## (OH + H)/Ge(100)-(2×1) with one pair on every dimer and all pairs oriented alike along the row, band of the scissor of CH2 bonded to C and N (mixed with the antisymmetric deformation of CH3 bonded to C; antisymmetric deformation of CH3 bonded to N; 3 modes per cell) at the reacting site after the step O-H* + Hf(NEtMe)4 → O-Hf(NEtMe)3* + HNEtMe, A_cell = 1.3 nm²
r2SCAN+rVV10 results
remark: the product may have lower forms
intensity-weighted band centre (harmonic): 1494 cm⁻¹
vibrational wavenumber in the harmonic approximation with hydrogen exchanged for deuterium: 1094 cm⁻¹

## gas-phase dissociation SiH2=NH⁺ → SiH2⁺ + NH, parent molecule: silanimine
ωB97M-V//ωB97X-D3(BJ) results
remark: not checked against measurements
D(0 K): 4.51 eV

## the reaction MoCl5* + H* → MoCl4* + HCl* on Si-terminated hexagonal MoSi2(10-11)
r2SCAN+rVV10//rev-vdW-DF2 results
remark: the same calculation in rev-vdW-DF2 missed its lab check; the surface itself rearranges; the saddle is only one stage's, and another may be higher; DFT didn't follow the whole path
barrier height from the separately adsorbed reactants: 1.53 eV

## gas-phase reaction Al(CH3CH(CH2)CH3)2F → AlH(CH3CH(CH2)CH3)F + CH3C(CH2)CH3
transition-state theory on ωB97M(2)//PBE0-D3(BJ) with Lindemann falloff results
remark: the same calculation in ωB97M-V missed its lab check on main-group rates
log10(k_uni/s⁻¹) at 300 °C, 100 Pa N2 buffer gas: 1.5

## HgY (Pm-3m), r2SCAN-relaxed structure
PBEsol + Boltzmann transport with a constant relaxation time results
remark: the same calculation in r2SCAN missed its lab check on Hall coefficients for a constant mean free path; the mean Hall coefficient's sign depends on the scattering that is assumed
ordinary Hall effect (OHE) coefficient at 295 K (weak field, negative for electrons): -1.16 ×10⁻¹⁰ m³/C

## NbB2 (P6/mmm), Cu diffusion via vacancies, occupying the Nb lattice site, associated with a missing Nb atom
PBEsol on r2SCAN geometries results
remark: not checked against measurements
solute–vacancy binding energy (positive = attractive): 0.07 eV

## InGaZnO4 (amorphous, quench rate = 270 K/ps), H atom (neighbours Zn at 1.74 Å (which has 3 O), In at 1.91 Å (5 O); nearest O at 2.85 and 2.86 Å) at an O vacancy holding one H (charge 0; as H on metal; the missing O was bonded to 2 In and 2 Zn; nearest metals Zn at 1.9 Å, In at 2.0 Å, In at 2.5 Å, Zn at 2.8 Å and In at 3.5 Å)
HSE06 on r2SCAN geometries results
remark: not checked against measurements; a learned potential made the glass; this form is never the stable one in HSE06
¹H isotropic hyperfine parameter a: 23.4 MHz
¹H A-tensor principal value (smallest by absolute value): 21.2 MHz
¹H hyperfine interaction along the principal axis of second-strongest coupling: 21.6 MHz
largest-magnitude principal value of the ¹H hyperfine tensor: 27.4 MHz

## gas-phase reaction Sc(N(CH3)2)3 → Sc(CH3NCH2)(N(CH3)2) + HN(CH3)2
optB88-vdW//PBE0-D3(BJ) results
remark: the same calculation in ωB97M-V missed its lab check on main-group barriers; the saddle lies below the separated products
activation enthalpy ΔH‡ at 298 K, one step: 141.2 kJ/mol

## Si-term. C49-ZrSi2(110), clean flat surface, slab cut with (Zr) as the second layer, 0.52 Å beneath the top one, primitive surface mesh
DFT (r2SCAN) results
remark: not checked against measurements; a lower electronic state was found but not used
fraction of electrons reflected into a different band: 0.14

## first intermediate in the aqueous cleavage of the Si-Ge bond of SiH2(GeH3)-GeH3 (a cluster model of SiGe) by F⁻, 3 further explicit waters, etchant at 1 mol/L, associative path; at this point: adduct
B3LYP-D4/C-PCM results
d(Si–Ge) for the bond to the leaving group: 2.506 Å
d(Si–F) of the new bond: 1.948 Å
angle between the newly bound group and the leaving group at the reaction center: 177 degrees

## rock-salt MgO supercell with 4 of its 16 Mg atoms replaced by Be, one quasi-random cell, (001) film clamped to the lattice of TiN, space group P1, pseudocubic axes a ≤ b
DFT (PBEsol) results
remark: the same calculation in PBEsol on the r2SCAN+rVV10 structure missed its lab check
clamped-ion permittivity ε∞,a: 3.20
electronic dielectric constant ε∞ along b: 3.21
optical dielectric constant along the c axis: 3.18

## perovskite KTaO3, (001) film at 0% biaxial strain, space group Pm-3m
r2SCAN+rVV10 results
remark: not checked against measurements
average K bond length: 2.816 Å
smallest nearest-neighbor distance around K: 2.816 Å
ECN of K: 12.0
largest potassium shift from the ideal position: 0.00 Å
average Ta bond length: 1.991 Å
smallest nearest-neighbor distance around Ta: 1.991 Å

## gaseous WCl3(OH)⁻, quartet, anion of: trichloro(hydroxo)tungsten
ωB97X-D3(BJ) results
maximum Hirshfeld Nα − Nβ on one Cl atom: 0.14
Hirshfeld spin population on the hydroxo ligand: 0.08

## β-ZrF4(100), reaction Zr* + 4 F* + Al(CH3)3(g) → Zr vacancy + ZrF3(CH3)(g) + AlF(CH3)2(g) at a top Zr atom (originally bonded to 6 F), 1.54 nm² cell
rev-vdW-DF2//r2SCAN+rVV10 results
remark: r2SCAN+rVV10 missed its lab check on which materials etch
overall reaction energy, normalized per atom removed: 2.79 eV

## Mn_4 on single-layer MoS2, most stable flat-lying geometry
r2SCAN+rVV10 results
remark: its magnetic state differs between methods
minimum Mn-Mn interatomic distance in the cluster: 2.71 Å
shortest distance to a surface S atom: 2.38 Å
total Bader charge of the cluster: 2.24 e
ms of the cluster (Hirshfeld, net): 8.9 μ_B
E_adh (vs. isolated cluster at its as-adsorbed geometry, positive if bound): 3.55 eV

## the gas-phase dissociative electron attachment e⁻ + SbH2Et → SbHEt + H⁻
r2SCAN-D4//ωB97X-D3(BJ) results
remark: not checked against measurements
0 K thermochemical threshold energy: 2.06 eV

## Mo (Im-3m), free-standing 1.1 nm thick (100) film, thickness: 7 atomic layers, adsorbate: H (ordered, top side only), coverage: 10.1 atoms/nm²
PBEsol on rescaled r2SCAN geometries results
remark: not checked against measurements
E_ads per H atom (vs. ½ H2, negative = exothermic, ZPE excluded): -0.78 eV

## gas-phase reaction GeF4(NH3) → GeF4 + NH3
r2SCAN-D4//PBE0-D3(BJ) results
remark: not checked against measurements
bond dissociation enthalpy at 298 K: 75.7 kJ/mol

## oxidation of the Si–C bond in low-k OSG (modeled as a Si(OH)3-CH3 cluster) by H2SO5 in water, 3 more explicit waters, c(etchant) = 1 mol/L, etchant preassembled, oxidation in multiple steps
ωB97M-V/SMD//B3LYP-D4 results
remark: this method missed its lab check
ΔG(separated reactants → reactant complex) at 25 °C: 12.5 kJ/mol
ΔG(separated reactants → TS1) for Si-O formation with 2 H transfers at 25 °C: 73.9 kJ/mol
G(adduct intermediate) − G(separated reactants) at 25 °C: 59.6 kJ/mol
G(product complex) − G(separated reactants) at 25 °C: -331.1 kJ/mol

## the gas-phase reaction WHCl3 → WCl2 + HCl
transition-state theory on CCSD(T)//PBE0-D3(BJ) results
remark: not checked against measurements; the products need a change of spin
log10 k_uni (s⁻¹) in the high-pressure limit at 200 °C: -18.9
log10 k_uni (s⁻¹) in the high-pressure limit at 300 °C: -13.1
log10 k_uni (s⁻¹) in the high-pressure limit at 400 °C: -9.0

## gas-phase bond fission of N2H4 yielding N2H3 + H, parent molecule: hydrazine
ωB97M-V//ωB97X-D3(BJ) results
remark: not checked against measurements
ΔE_diss(0 K): 3.42 eV

## fcc Ir (Fm-3m), F migration by the interstitial mechanism, path: the lowest for long-range travel
DFT (PBEsol) results
diffusion barrier: 1.28 eV

## silanol-terminated SiO2(101) in the α-cristobalite structure, αOH = 4.9 OH/nm² (single silanols only), reaction O-H* + Ta(NMe2)5 → O-Ta(NMe2)4* + HNMe2 (first ligand exchange), lateral cell area of 1.63 nm²
ωB97M-V//r2SCAN+rVV10 results
remark: r2SCAN+rVV10 missed its lab check on barriers; a lower path may exist; the saddle may be that of another motion
forward barrier from an intermediate state: 0.12 eV
apparent activation energy (TS relative to the separated reactants): -0.82 eV
reverse barrier height with respect to the products in their adsorbed state: 1.24 eV
ΔE‡_overall, largest rise from any state to a subsequent one, desorption step included: 0.84 eV

## clean W(110), reaction imidazole → N2C3H3* + H* (by N-H scission), 1.13 nm² supercell, gas pressure 10 Pa
transition-state theory on optB88-vdW//r2SCAN+rVV10 results
remark: r2SCAN+rVV10 missed its lab check on sticking probabilities; with estimated vibrations
Arrhenius activation energy of the reaction from the adsorbed state at 250 °C: 1.04 eV
log10 of the rate constant from the adsorbed state in s⁻¹ at 250 °C: 3.8
base-10 logarithm of the reverse rate coefficient in s⁻¹ at 250 °C: 0.7
log10 of the reaction probability at 250 °C: 0.0

## gaseous GeH2(OtBu), name: (tert-butoxo)dihydridogermanium
ωB97M-V//ωB97X-D3(BJ) results
remark: not checked against measurements
adiabatic electron affinity (EA_a): 1.82 eV

## P42/nmc tetragonal HfO2, Mg on 3.12% of cation sites, compensating O vacancies on 1.56% of O sites, in-plane cell vectors of the polar phase's (001) plane scaled by +1% biaxial strain, own orientation of lowest energy, one special quasi-random Hf31MgO63 cell
HSE06 on r2SCAN+rVV10 geometries results
remark: not checked against measurements; the tetragonal cell is distorted, and is tetragonal only on average
theoretical band gap Eg (counting any defect levels): 5.77 eV

## gas-phase negative ion formation via e⁻ + TaO2 → TaO⁻ + O
r2SCAN-D4//ωB97X-D3(BJ) results
remark: not checked against measurements
0 K thermochemical threshold energy: 6.24 eV

## H-terminated Si(111) except at the reaction site, reaction Cl* + H* → HCl(g) (recombinative desorption) at two neighbouring top atoms (Si-Cl and Si-H), lateral cell area of 1.15 nm²
r2SCAN+rVV10 results
remark: the saddle may be that of another motion
ZPE correction to Ea: -0.05 eV

## amorphous In-Ga-Zn oxide (In:Ga:Zn = 2:1:3), O atom (of a hydroxyl; neighbours Zn at 1.97 Å (which has 4 O), Ga at 2.18 Å (5 O), In at 2.26 Å (6 O); H at 1.009 Å; 1.01 Å from the defect) at interstitial H (charge -1; as a hydroxyl; nearest metals Ga at 2.4 Å, Zn at 2.5 Å, Zn at 2.5 Å, In at 2.5 Å and Zn at 2.6 Å)
DFT (r2SCAN) results
remark: such values missed their lab check; a learned potential made the glass; it may ionize in a larger cell; metals trap two of the electrons, and in HSE06 such forms are almost never as stable as charge +1; includes a lasting rearrangement of the glass
¹⁷O quadrupolar coupling constant C_Q: -3.64 MHz
quadrupolar asymmetry: 0.58

## PbMgLi2 (Fm-3m), r2SCAN-relaxed structure
DFT (PBEsol) results
Fermi velocity averaged over the Fermi surface: 9.21 ×10⁵ m/s

## Pbca Hf0.5Zr0.5O2 with 6.25% Sn cation-site substitution and 1.56% uncompensated O-site vacancies, stress-free, Hf15Zr15Sn2O63 SQS supercell, one configuration
DFT (PBEsol) results
remark: not checked against measurements
energy relative to the polar o-phase (Pca2_1): -8.1 meV per formula unit

## CH3C(N)N on Cu(111)
rev-vdW-DF2 results
nearest surface Cu distance from adsorbate C: 2.12 Å
nearest surface Cu distance from adsorbate N: 1.94 Å
d(C–H) in the adsorbate: 1.10 Å
d_C–C of the adsorbed species: 1.51 Å
d(C–N) in the adsorbate: 1.36 Å